Simulation summary

## orthorhombic LuPd intermetallic (Cmcm), (101) surface plane
r2SCAN+rVV10 results
WF: 3.58 eV

## ZrFeSb (F-43m)
r2SCAN results
calculated band gap: 0.00 eV

## NdNiO3 (Pnma)
r2SCAN+U results
G-modulus: 78 GPa
elastic modulus (E): 203 GPa

## monoclinic (NO)2(S2O7) (C2/c)
r2SCAN+rVV10 results
calculated direct band gap: 1.91 eV

## orthorhombic Li3SbS4 (Pmn2_1)
r2SCAN+rVV10 results
calculated density: 2.61 g cm⁻³
ΔE vs. competing phases: -22 meV per atom
cohesive energy per atom: 3.48 eV/atom

## orthorhombic lithium copper vanadium oxide (LiCuVO4) (Imma), element: O
r2SCAN+U results
surface V_O formation energy: 3.59 eV

## cubic Sr3B2N4 (Pm-3m)
r2SCAN results
formation energy: -1.28 eV/atom

## cubic radium barium oxide (RaBa3O4) (Pm-3m)
LDA results
calculated band gap: 1.50 eV

## tetragonal niobium lead nitride (Nb3Pb2N) (I4/mmm)
r2SCAN results
remark: the magnetic order is undecided
net magnetic moment μ: 0.10 μB/atom

## dolomite-type SrSn(BO3)2
HSE06 results
calculated direct band gap: 6.29 eV

## rhombohedral scandium tin bromide (Sc2Sn3Br12) (R3c)
r2SCAN+rVV10 results
net magnetic moment μ: 0.00 μB/atom

## monoclinic indium gallium telluride (In2Ga7Te9) (C2/m)
r2SCAN+rVV10 results
atomic volume: 34.5 Å^3/atom

## trigonal V3(BO3)2 (P-31c)
HSE06 results
formation energy: -2.52 eV/atom

## triclinic KW5ReAsTe7 (P1)
r2SCAN results
G-modulus: 21 GPa
elastic modulus (E): 55 GPa

## tetragonal In8As7NS32 (P-4)
r2SCAN+rVV10 results
atomic volume: 24.8 Å^3/atom

## MgB2C2 (Pbcm)
r2SCAN results
net magnetic moment μ: 0.00 μB/atom